Simulation summary

When tetragonal PtMoTiTa (I4/mmm) is calculated with EAM (force field), the transverse speed of sound in a polycrystal is 2.177 km/s and the elastic Debye temperature is 284.9 K.

We ran EAM (force field) on orthorhombic Cu₆Ni₆AgCo₂ (Fmm2) and found that its transverse speed of sound in a polycrystal is 2.447 km/s and its elastic Debye temperature is 358.5 K.

When monoclinic Mo₃Ta₃C₅N (P2) is calculated with PET-OMAD-S (machine-learned potential), the transverse speed of sound in a polycrystal is 3.970 km/s and the elastic Debye temperature is 596.8 K.

We ran DFT-r2SCAN on monoclinic Tl₃Sb₂AsTe₆ (C2/m) and found that its transverse speed of sound in a polycrystal is 1.688 km/s and its elastic Debye temperature is 173.7 K.

When hexagonal PtCo₄Fe (P6/mmm) is calculated with DFT-r2SCAN, the transverse speed of sound in a polycrystal is 1.890 km/s and the elastic Debye temperature is 278.8 K.

We ran PET-OMat-S (machine-learned potential) on orthorhombic Ni₉Mn₃PdFe₂ (Imm2) and found that its transverse speed of sound in a polycrystal is 2.801 km/s and its elastic Debye temperature is 410.5 K.

When monoclinic Mg₂Rb₄IClBr₆ (C2/m) is calculated with PET-OMAD-S (machine-learned potential), the transverse speed of sound in a polycrystal is 1.471 km/s and the elastic Debye temperature is 150.7 K.

We ran DFT-HSE06 on monoclinic Ga₂Al₂In₃P₂As₅ (Cm) and found that its transverse speed of sound in a polycrystal is 2.900 km/s and its elastic Debye temperature is 330.8 K.

When monoclinic BiRuMnP₃ (Pm) is calculated with MACE-MPA-0 (machine-learned potential), the transverse speed of sound in a polycrystal is 2.527 km/s and the elastic Debye temperature is 328.6 K.

We ran SevenNet-0 (machine-learned potential) on orthorhombic Cd₅Zn₃SeTe₇ (Pmm2) and found that its transverse speed of sound in a polycrystal is 1.422 km/s and its elastic Debye temperature is 148.9 K.

We ran DFT-PBEsol on monoclinic Ag₂Ba₂S₂Se (C2/m) and found that its transverse speed of sound in a polycrystal is 1.897 km/s and its elastic Debye temperature is 209.8 K.

When Ba6Zn2HgIn3 (Immm) is calculated with MACE-MPA-0 (machine-learned potential), the transverse speed of sound in a polycrystal is 1.738 km/s and the elastic Debye temperature is 171.6 K.

When orthorhombic Ga₂Al₂La₃ (Immm) is calculated with DFT-r2SCAN, the transverse speed of sound in a polycrystal is 2.433 km/s and the elastic Debye temperature is 267.2 K.

When orthorhombic Ni₆Ti₂Hf₃Mg (Immm) is calculated with MACE-MPA-0 (machine-learned potential), the transverse speed of sound in a polycrystal is 2.028 km/s and the elastic Debye temperature is 274.7 K.

When monoclinic V₁₀NbTa (C2/m) is calculated with PET-OMAD-S (machine-learned potential), the transverse speed of sound in a polycrystal is 1.590 km/s and the elastic Debye temperature is 224.9 K.

When rhombohedral KCsO₈BrCl (R3m) is calculated with SevenNet-l3i5 (machine-learned potential), the transverse speed of sound in a polycrystal is 0.968 km/s and the elastic Debye temperature is 121.2 K.

When triclinic SnGe₂SiTe₂S₆ (P1) is calculated with MACE-MPA-0+D3(BJ) (machine-learned potential), the transverse speed of sound in a polycrystal is 1.943 km/s and the elastic Debye temperature is 216.7 K.

We ran SevenNet-0 (machine-learned potential) on triclinic NiCoZn₂Mg₄F₁₆ (P1̄) and found that its transverse speed of sound in a polycrystal is 3.060 km/s and its elastic Debye temperature is 449.5 K.

When Zr4Te3Se (Pm) is calculated with DFT-HSE06, the transverse speed of sound in a polycrystal is 2.698 km/s and the elastic Debye temperature is 313.1 K.

We ran DFT-r2SCAN on hexagonal Cu₃TiTa₃ (P6̄m2) and found that its transverse speed of sound in a polycrystal is 2.625 km/s and its elastic Debye temperature is 353.7 K.

We ran MACE-MPA-0 (machine-learned potential) on orthorhombic AuCu₃Ba₄As₄ (Imm2) and found that its transverse speed of sound in a polycrystal is 2.219 km/s and its elastic Debye temperature is 246.0 K.

We ran PET-OMat-S (machine-learned potential) on BaPb4Te4S (Immm) and found that its transverse speed of sound in a polycrystal is 1.467 km/s and its elastic Debye temperature is 149.2 K.

We ran DFT-PBEsol on monoclinic SrMgP₂O₇ (strontium magnesium pyrophosphate) (C2) and found that its transverse speed of sound in a polycrystal is 3.624 km/s and its elastic Debye temperature is 523.0 K.

When monoclinic Y₆P₂SbAs₃ (Cm) is calculated with PET-OMAD-S (machine-learned potential), the transverse speed of sound in a polycrystal is 2.958 km/s and the elastic Debye temperature is 339.5 K.